Simulation summary

Crystal & Symmetry & Case & Theory & Result \\
\hline
vacancy-ordered double perovskite Rb2ZrI6 & Fm-3m & interstitial H & the study of a defect (r2SCAN+rVV10, against HSE06's band edges) & H⁺ interstitial formation energy at the valence band edge 0.49 eV; defect formation enthalpy at mid-gap E$_{F}$ under the growth conditions most favourable to the defect 1.76 eV \\
LiSr$_{2}$Cu$_{3}$Se$_{4}$ & Pmc2$_{1}$, orthorhombic & H interstitial defect (H$_{\mathrm{i}}$) & the study of a defect (r2SCAN+rVV10, against HSE06's band edges) & H⁺ interstitial formation energy at the valence band edge 1.47 eV; defect formation enthalpy at mid-gap E$_{F}$ under the growth conditions most favourable to the defect 1.89 eV \\
Mg$_{2}$BiI & I$\bar{4}$2d, tetragonal & H interstitial defect (H$_{\mathrm{i}}$) & the study of a defect (r2SCAN+rVV10, against HSE06's band edges) & H⁺ interstitial formation energy at the valence band edge 0.48 eV \\
Rb$_{2}$AgRhCl$_{6}$ & P$\bar{3}$m1, trigonal & H interstitial defect (H$_{\mathrm{i}}$) & the study of a defect (r2SCAN+rVV10, against HSE06's band edges) & H⁺ interstitial formation energy at the valence band edge 0.34 eV; defect formation enthalpy at mid-gap E$_{F}$ under the growth conditions most favourable to the defect 1.59 eV \\
RbGeBr3 & Pna21 & interstitial H & the study of a defect (r2SCAN+rVV10, against HSE06's band edges) & H⁺ interstitial formation energy at the valence band edge 1.26 eV \\
KZrSe$_{2}$F & P2$_{1}$/m, monoclinic & H interstitial defect (H$_{\mathrm{i}}$) & the study of a defect (r2SCAN+rVV10, against HSE06's band edges) & H⁺ interstitial formation energy at the valence band edge 0.10 eV; defect formation enthalpy at mid-gap E$_{F}$ under the growth conditions most favourable to the defect 1.07 eV \\